First-principles data

We ran DFT-r2SCAN on Y_Zr-N_O in ordered Hf₀.₅Zr₀.₅O₂ (space group Pc) (polar orthorhombic phase, Hf and Zr in alternate (001) planes, charge 0, on the O site with 2 Hf at 2.04 to 2.13 Å and 1 Zr at 2.17 Å, atom: N with 1 O at 1.55 Å, 2 Hf at 2.13 to 2.14 Å, 1 Y at 2.41 Å and 1 Zr at 2.83 Å, part of the defect) and found that its ground-state q_Bader(N) is -1.00 e. We ran TASK on N_O defect near the interface between amorphous HfO₂ and the amorphous InGaZn₄O₇ beneath it (site in the amorphous InGaZn₄O₇ film, 4.0 Å off interface 2, bonds to 1 gallium and 2 zinc) (remark: one site in one model; a metastable level in HSE06; the glass itself may hold the carrier; includes a wider rearrangement of the stack; not converged with the cell's size; the same calculation in HSE06 missed its lab check) and found that its (+4/+3) charge transition level above the VBM of amorphous InGaZn₄O₇ is 0.18 eV.